First-principles data

At the rev-vdW-DF2 level, the band of the C-C stretch of CH bonded to two C and Ru (mixed with the bend of CH bonded to two C and Ru; the lower in wavenumber of 2 such; 5 modes per cell) at the reacting site after the step Ru(EtCp)2 → C14H17Ru* + H* (Ru(EtCp)2 dissociates at a C-H bond of an ethyl's CH3) on clean Ir(111) (cell covering 1.0 square nanometres) (remark: such values missed their lab check in r2SCAN+rVV10; the product may have lower forms) shows a harmonic wavenumber (intensity-weighted mean) of 1354 cm-1.
At the LAK ΔSCF on r²SCAN geometries level, a random atom in amorphous mixed oxide of indium, gallium and zinc in the atomic proportions 2:1:2 (pristine structure) (remark: not checked against measurements; a learned potential made the glass) shows a core-level In 3d binding-energy shift (relative to its element's mean in the defect-free film, mean over 14 sites) of 0.06 eV, a core-level In 3d binding-energy shift (relative to its element's mean in the defect-free film, lowest of 14 sites) of -0.42 eV, a core-level In 3d binding-energy shift (relative to its element's mean in the defect-free film, highest of 14 sites) of 0.46 eV, a scatter (1σ) of the core-level In 3d binding-energy shift (over 14 sites) of 0.24 eV, a core-level In 3d binding-energy shift (relative to its element's mean in the defect-free film, mean over the 8 sites where it's bonded to 5 O) of -0.04 eV and a core-level In 3d binding-energy shift (relative to its element's mean in the defect-free film, mean over the 4 sites where it's bonded to 6 O) of 0.12 eV.
According to harmonic transition-state theory on RPBE//rev-vdW-DF2, the reaction Ni(dmap)2* → Ni(dmap)* + dmap* on Al/Ni-terminated NiAl(110) precovered with 4.9 C2H5 per nm² (1.64 nm² cell, dmap: 1-dimethylamino-2-propoxide) (remark: the layer rearranges into a higher form than its reference, and a lower one may exist; any barrier to entering the layer is left out; the saddle is mainly another motion than the bond's breaking; may be too fast, as any rise to the separated fragments isn't counted; DFT didn't follow the whole path) has a log10 of the reaction probability per collision from the gas (300 °C, if the layer doesn't block it) of -29.7.
According to DD-r²SCAN, a Ge_Y center in cubic Y2O3 (at the Y site with 6 O neighbors (average distance 2.28 Å), spin moment 1 μB in the 0 charge state and 0 μB in the -1 charge state) (remark: one charge is never the lowest (negative U); such values missed their lab check) has a relaxation energy (charge 0, from the geometry of charge -1) of 1.51 eV and a relaxation energy (charge -1, from the geometry of charge 0) of 1.73 eV.
At the DFT-r2SCAN level, Zn at the Σ = 9 (114)[1-10] symmetric tilt grain boundary in fcc Rh (GB solute coverage = 0.82 atoms nm⁻²) (remark: this method missed its lab check) shows a segregation energy from its most stable site in bulk Rh (negative if bound) (most stable site) of -0.28 eV.
According to PBEsol on HSE06 geometries, a regular Si-Si bond with added F (charge -1; 1.0 Å into the Si from the interface; nearest its centre are F at 0.4 Å, Si at 2.1 Å and O at 2.5 Å) in a stack of Si4O5N2 layer on the (001) surface of silicon (remark: atoms' shifts narrowly missed their lab check; one small model of the interface; atoms move off their sites; a bond of the stack has broken) has an initial-state Si 2p binding-energy shift caused by the defect (one atom 2.1 Å from the defect's centre) of -0.97 eV, an initial-state O 1s binding-energy shift caused by the defect (one atom 2.5 Å from the defect's centre) of -0.58 eV, an initial-state Si 2p binding-energy shift caused by the defect (one atom 2.5 Å from the defect's centre) of -0.45 eV, an initial-state O 1s binding-energy shift caused by the defect (one atom 2.7 Å from the defect's centre) of -1.12 eV, an initial-state Si 2p binding-energy shift caused by the defect (one atom 2.9 Å from the defect's centre) of -0.27 eV and an initial-state Si 2p binding-energy shift caused by the defect (one atom 3.0 Å from the defect's centre) of -0.32 eV.
At the r²SCAN with HSE06 band edges + a polaron self-interaction correction level, a Nb_Ti center in rhombohedral BaTiO3 in R3m (at the chemical-potential limit giving the lowest formation energy, Δμ(Nb) = 0 eV, Δμ(Ti) = -1.25 eV (elemental references)) (remark: not checked against measurements) shows a formation energy with Fermi level at valence band top (charge 0) of 0.23 eV.
At the r²SCAN ΔSCF on HSE06 geometries level, a Si atom (bonded to 3 O at 1.63 to 1.64 Å and 1 Si at 2.37 Å; 1.4 Å from the defect's centre; 2.6 Å into the amorphous SiO2 from the interface at the Ga face (0001) of GaN) at an O vacancy (charge 0; 2.5 Å into the amorphous SiO2 from the interface at the Ga face (0001) of GaN) in a stack of SiO2 on polar GaN surfaces (remark: atoms' shifts narrowly missed their lab check; one small model of the interface; the frozen core made Si's shifts 12% too large in test molecules) shows a core-level Si 2p binding-energy shift (relative to the same atom without the defect) of -0.62 eV.